First-principles data

compound & space group & case & method & remark & result \\
\hline
Sb2 cluster on Pt(111) & - & most stable cluster geometry obtained, surface reaction not included & RPBE & the same calculation in r2SCAN+rVV10 missed its lab check & binding energy per atom against isolated adatoms (positive if bound) -0.23 eV; energy to detach one atom as an isolated adatom -0.47 eV; binding energy per atom against free atoms (positive if bound) 3.95 eV \\
clean NiAl(110) surface & - & ordered monolayer of the carboxylic acid C13H26O2 (R-COOH → RCOO* + ½ H2, R = dodecyl) & r²SCAN+rVV10 on rev-vdW-DF2 geometries & this kind of calculation missed its lab check & packing density with the lowest energy per molecule (out of 3.46 and 4.33) 4.33 molecules/nm² \\
amorphous In-Ga-Zn-O (In:Ga:Zn = 2:3:1) & - & O atom (bonded to 1 In, 1 Ga and 1 Zn at 1.80 to 2.11 Å), non-defective cell, melt-quench realization 8 & DFT (r2SCAN) & such values missed their lab check; a learned potential made the glass & quadrupole coupling C_Q of ¹⁷O 3.54 MHz; field-gradient asymmetry η 0.70 \\
TaSi2 & P6222 & K on Ta's site, rich limits set by the pure elements or spontaneous vacancies, ignoring other compounds & optB86b-vdW on r²SCAN geometries & not checked against measurements & solution energy (Ta-rich, K from bulk K) 6.26 eV; solution energy (Si-rich, K from bulk K) 4.90 eV \\
SnO2(110) (rutile, fluorinated, F coverage 9.3 nm⁻²) & - & reaction Sn* + 4 F* + 3 CH3SH(g) → Sn vacancy + SnF(SCH3)3(g) + 3 HF(g) at a top Sn atom (originally bonded to 5 O and 1 F), 1.29 nm^2 surface supercell & HSE06-D3(BJ)//r²SCAN+rVV10 & r2SCAN+rVV10 missed its lab check on which materials etch; sensitive to the slab's thickness & overall reaction energy per atom removed 4.81 eV \\
a parallel bilayer of MgCl2 on ZrS2 with its upper layer shifted 5/6 of the cell's long diagonal from AbC CaB stacking & - & sites lettered from the bottom, anions in capitals, strained to a common lattice, AbC AbC is at 1/3 & r²SCAN+rVV10 & not checked against measurements & energy relative to AbC AbC stacking 37.08 meV per unit cell; interlayer spacing between the facing atomic planes 3.437 Å; electrostatic potential step (vacuum above minus below) 85.0 mV \\
clean β-Si3N4(0001) slab & - & Si atom (bonded to 3 C and N; Si-C 1.86 to 1.88 Å, Si-N 1.88 Å) of intact adsorbed SiMe3(NHSiMe3), θ = 0.67 nm⁻² & HSE06 ΔSCF on r²SCAN+rVV10 geometries & not checked against measurements; the surface is metastable, as it has a lower form; at best metastable, as a reacted form is lower & core-level Si 2p3/2 binding-energy shift (relative to Si bonded to N and 3 C in gaseous SiMe3(NHSiMe3)) 1.02 eV \\
bare Ge(111), with adatoms and rest atoms (2×2) & - & etch step CF3I(g) → CF3 (on 1 Ge) + I (on 1 Ge) (CF3I breaking its C-I bond), 1.66 nm² cell & transition-state theory on HSE06-D3(BJ)//r²SCAN+rVV10 & not checked against measurements & log10 of the rate of crossing the barrier in s⁻¹ (from the gas at 1 Torr, per free site, 25 °C) -1.5; log10 of the rate of crossing the barrier in s⁻¹ (from the gas at 1 Torr, per free site, 250 °C) -0.3; log10 of the rate of crossing the barrier in s⁻¹ (from the gas at 1 Torr, per free site, 600 °C) 0.6; log10 of the rate constant of crossing the barrier in s⁻¹ (from the adsorbed state, 25 °C) 2.1; log10 of the rate constant of crossing the barrier in s⁻¹ (from the adsorbed state, 250 °C) 6.6; log10 of the rate constant of crossing the barrier in s⁻¹ (from the adsorbed state, 600 °C) 8.9 \\
gaseous SiCpCl & - & name: chloro(cyclopentadienyl)silicon & binary-encounter-Bethe (BEB) theory on G0W0 levels//ωB97X-D3(BJ) & not checked against measurements & total electron-impact ionization cross section at 10 eV 0.332 Å²; total electron-impact ionization cross section at 12 eV 1.48 Å²; total electron-impact ionization cross section at 15 eV 3.90 Å²; total electron-impact ionization cross section at 20 eV 8.20 Å²; total electron-impact ionization cross section at 30 eV 14.1 Å²; total electron-impact ionization cross section at 50 eV 18.4 Å² \\
amorphous SiO2 with 4.1 Si-CH3 per nm² & - & C atom (in a molecule with no bond to the surface; bonded to H and 2 C; one of 5 alike) of intact adsorbed PhSH, coverage 0.69 per nm² & HSE06 ΔSCF on r²SCAN+rVV10 geometries & not checked against measurements; one small patch, and a learned potential made the glass & core-level C 1s binding-energy shift (relative to C bonded to H and 2 C in gaseous PhSH, a mean over 5 such atoms) -1.14 eV \\
corundum (alumina) & - & complex of an aluminum-site vacancy and a gallium-on-aluminum substitution, charge 0, spin 3/2, about C1 symmetry, nucleus: O with 4 Al at 1.86 to 2.07 Å, 4.82 Å from the atom with the most spin & r²SCAN on HSE06 geometries & a state with opposed spins is lower; the ground state is unsure & quadrupole coupling eQVzz/h of ¹⁷O 3.31 MHz; net spin on the atom (in its Voronoi cell) 0.145 electrons \\
Cr adatom on a freestanding 1T-phase SnS2 monolayer & - & - & r²SCAN+rVV10 & at one charge the adatom has sunk in, nearly as a split interstitial; such values missed their lab check & transition level above valence band (+2/+1) -0.06 eV; transition level below conduction band (+2/+1) 2.02 eV; transition level relative to the vacuum level (+2/+1) -7.18 eV \\
a-InGaO (In:Ga = 2:1) & - & O atom (bonded to 1 In and 2 Ga; 2.89 Å from the defect) at an O vacancy holding two H (charge 0; as two H on metals; the missing O was bonded to 1 In and 2 Ga; nearest metals Ga at 1.9 Å, Ga at 2.0 Å, In at 2.5 Å, In at 3.1 Å and In at 3.3 Å) & LAK on r²SCAN geometries & such values missed their lab check; a learned potential made the glass & quadrupole coupling C_Q of ¹⁷O 4.68 MHz \\
Si-site C complexed with F in the vicinity of the interface between SiO2 and basal-plane 4H-SiC & - & interface 1 (SiO2 on the silicon face, (0001), of 4H-SiC), 5.8 Å into the 4H-SiC & hybrid DFT (HSE06) & one site in one model; a metastable level; this method missed its lab check & transition level above valence band of 4H-SiC (+1/0) 1.91 eV; transition level above valence band of 4H-SiC (0/-1) 1.59 eV \\
La2O3 glass & - & reaction La-O + NH3 → La-NH2 + H-O of one molecule with one La-O bond, one typical site with d(La–O) = 2.46 Å, CN(attacked La) = 7 O, CN(leaving O) = 4 La, ∠La–O–La = 104°, 106° and 135° to this bond & r²SCAN on r²SCAN+rVV10 geometries & barely checked against measurements; a learned potential made the glass; other bonds change too; probably about 0.2 eV too low, to judge by coupled cluster on molecules; the search is unsure in glasses with a metal; the attacked bond doesn't fully break; includes a lasting rearrangement of the glass & transition-state energy (relative to the free gas and the empty glass) 1.00 eV \\
transition state of the gas-phase protolysis Pt(CH3)2(cod) + HN(CH3)2 → Pt(N(CH3)2)(CH3)(cod) + CH4 & - & singlet path; cod: 1,5-cyclooctadiene & ωB97X-D3(BJ) & - & magnitude of the imaginary frequency 1586 cm-1; Pt-H distance (additional bond between the two reactants) 2.05 Å; Pt-H Mayer bond order (additional bond between the two reactants) 0.12; total Hirshfeld charge on the first reactant's atoms 0.11 e \\
monoclinic ZrO2 & P21/c & C on O's site next to C on O's site, charge +1, at a 3-fold site of O, C1 symmetry & DFT (r2SCAN) & - & bond length C-C (at the defect) 1.294 Å; net spin moment 1 μB \\
Ru & P63/mmc & randomly placed Ta atoms on Ru sites, 12.0 per 100 lattice sites & DFT (PBEsol) & - & root-mean-square displacement of the atoms from their lattice sites 0.06 Å; largest principal strain against the perfect crystal at equal volume (in any cell, uncertain by up to 2 points) 0.5 % \\
P21/c monoclinic phase of Hf0.5Zr0.5O2 with Ge dopants on 6.25% of cation sites and Ce co-dopants on 6.25% & - & fully relaxed, single Hf14Zr14Ge2Ce2O64 SQS & hybrid DFT (HSE06) & not checked against measurements & calculated band gap (counting any defect levels) 4.35 eV \\
otherwise clean InN(10-10) & - & reaction C2H5* + H* → C2H6(g) (recombinative desorption) at two bonded surface atoms (In-C2H5 and N-H), 1.61 nm² cell & transition-state theory on HSE06-D3(BJ)//r²SCAN+rVV10 & r2SCAN+rVV10 missed its lab check on barriers & log10 of the rate constant of crossing the barrier in s⁻¹ (400 °C) -4.3; log10 of the rate constant of crossing the barrier in s⁻¹ (550 °C) -1.1; log10 of the rate constant of crossing the barrier in s⁻¹ (700 °C) 1.2 \\
Σ3 (111)[1-10] symmetric tilt grain boundary in fluorite CoSi2 & - & laterally clamped tension normal to the boundary at 0 K, bicrystal with 30 sites, least width 3.8 Å, boundary spacing 15 Å, 450 eV energy cutoff, clean bicrystal length as gauge length, tension counted positive & RPBE & a lower structure of the boundary may exist; the cell has a further fault beside this boundary & normal stress (at 0% strain) -0.7 GPa; normal stress (at 3% strain) 7.7 GPa; normal stress (at 6% strain) 14.5 GPa; normal stress (at 9% strain) 19.4 GPa; normal stress (at 12% strain) 22.5 GPa; normal stress (at 15% strain) 24.6 GPa \\
Ga2O3 in the amorphous phase & - & O atom (neighbours Ga at 1.86 Å (which has 5 O), Ga at 1.88 Å (4 O), Ga at 2.01 Å (4 O); 2.1 Å from the defect) at an O vacancy (charge +2; the missing O was bonded to 3 Ga; nearest metals Ga at 1.9 Å, Ga at 2.2 Å, Ga at 2.9 Å, Ga at 3.0 Å and Ga at 3.2 Å), broadened by 1 eV, energy scale aligned to the experimental peak of ZnO & r²SCAN with half a core hole & not checked against measurements; a learned potential made the glass; includes a lasting rearrangement of the glass & peak cross-section of the O K-edge absorption (1st of 4 peaks) 1.19 Mb; peak cross-section of the O K-edge absorption (2nd of 4 peaks) 0.96 Mb; peak cross-section of the O K-edge absorption (3rd of 4 peaks) 0.76 Mb; peak cross-section of the O K-edge absorption (4th of 4 peaks) 0.72 Mb \\
a-InZnO (In:Zn = 1:2) & - & O atom (bonded to 1 In and 3 Zn at 1.98 to 2.18 Å), non-defective cell, melt-quench realization 3 & HSE06 on r²SCAN geometries & such values missed their lab check; a learned potential made the glass & quadrupole coupling C_Q of ¹⁷O -2.33 MHz \\
a shorted capacitor of polar (Pca21) Hf0.5Zr0.5O2 (001) between Ti-ended TiN(111) electrodes & - & 8 cation planes thick, ordered alloy, rock-salt TiN strained to fit the film, abrupt single-domain model, polarization counted from cubic fluorite, polarized from bottom to top, with one added H atom between cation planes 3 and 4 from the bottom, one per 79 Å², neutral cell, planes counted from the interface that the polarization points away from & r²SCAN+rVV10 & not checked against measurements; the film became distorted at an interface & density of states at the Fermi level in cation plane 1 0.24 per eV per cation; density of states at the Fermi level in cation plane 2 0.019 per eV per cation; density of states at the Fermi level in cation plane 3 0.0040 per eV per cation; density of states at the Fermi level in cation plane 4 0.0018 per eV per cation; density of states at the Fermi level in cation plane 5 0.0060 per eV per cation; density of states at the Fermi level in cation plane 6 0.045 per eV per cation \\
wurtzite gallium nitride & P6_3mc, #186 & complex of a hydrogen interstitial defect and a calcium-on-gallium substitution, minimum-energy configuration at every charge state & hybrid DFT (HSE06) & not checked against measurements & lowest principal value of the elastic dipole (positive if it expands the crystal) (charge +1, Fermi level at the valence band top) 14.3 eV; middle principal value of the elastic dipole (positive if it expands the crystal) (charge +1, Fermi level at the valence band top) 18.6 eV; highest principal value of the elastic dipole (positive if it expands the crystal) (charge +1, Fermi level at the valence band top) 19.2 eV \\
hydroxyl-covered anatase TiO2(001) with a terminal OH density of 4.7 × 10¹⁴ cm⁻² & - & Si atom (bonded to 2 H and 2 Cl, and to O of the surface) of intact adsorbed SiH2Cl2, θ = 0.78 nm⁻² & HSE06 ΔSCF on r²SCAN+rVV10 geometries & not checked against measurements; the real surface's full reconstruction is left out; partly dissociated, with a bond stretched by over 18% & core-level Si 2p3/2 binding-energy shift (relative to Si bonded to 2 H and 2 Cl in gaseous SiH2Cl2) -1.08 eV \\
the aqueous cleavage of the W-O bond of WO2(OH)-OWO2OH (a cluster model of WO3) by acid hydrolysis with H3O⁺ & - & 3 further explicit waters, etchant at 1 mol/L, hydrolysis & LC-ωPBE-D3(BJ)/SMD//B3LYP-D4 & this method missed its lab check; the change with temperature is unreliable; the metal has fewer neighbors than in many solids, so may react far more easily than its film; the metal may hold too few waters; ωB97M-V's barriers on metals are below measured ones; forms with a further bridge, which can be much lower, were left out & log10 of the Eyring rate per bond in s⁻¹ (80 °C, 1 mol/L of etchant) 6.0; log10 of the Eyring rate per bond in s⁻¹ (160 °C, 1 mol/L of etchant) 6.0 \\
monoclinic IGZO & P2/m, #10 & complex of interstitial oxygen and an aluminum-on-gallium substitution, row-type Ga/Zn arrangement, net charge: -2, defect symmetry: C1 & DFT (r2SCAN) & the structure may be metastable in r2SCAN & mean distance from Al to 3 O neighbours (for the defect's Al) 1.792 Å; bond length O-Ga (at the defect) 1.867 Å; net spin moment 0 μB \\
orthorhombic Ag3Sn & Pmmn, #59 & Strukturbericht D0_a, b < c < a setting, stretched along [001] under uniaxial stress & RPBE & past the first instability in r2SCAN & true tensile stress (at 17.5% tensile strain) 3.66 GPa; true tensile stress (at 20% tensile strain) 3.80 GPa; true tensile stress (at 22.5% tensile strain) 3.85 GPa; true tensile stress (at 25% tensile strain) 3.83 GPa; true tensile stress (at 27.5% tensile strain) 3.83 GPa; true tensile stress (at 30% tensile strain) 3.56 GPa \\
diamond cubic silicon & Fd-3m, #227 & complex of a substitutional gallium impurity and a substitutional gold impurity, N↑ − N↓ equivalent to 1 μB at q = +1 and 2 μB at q = 0 & HISS & the spin is unsure; the carrier changes its orbital on the way; such barriers missed their lab check, and real ones can be far lower & Marcus capture barrier (hole capture at charge 0) 0.04 eV \\
N2H4/aminated m-HfO2(001) (3.8 μ-NH2 and 3.8 μ-OH per nm²) & - & coverage 0.95 × 10¹⁴ cm⁻², molecular state & r²SCAN+rVV10 & the surface is metastable, as it has a lower form & net Bader charge on the adsorbate 0.05 e; vacuum level shift on adsorption -0.59 eV \\
amorphous In-Ga-Zn-O (In:Ga:Zn = 1:4:1) & - & O atom (bonded to 3 Ga at 1.84 to 2.00 Å), non-defective cell, melt-quench realization 3 & DFT (r2SCAN) & such values missed their lab check; a learned potential made the glass & quadrupole coupling C_Q of ¹⁷O 5.28 MHz; field-gradient asymmetry η 0.50 \\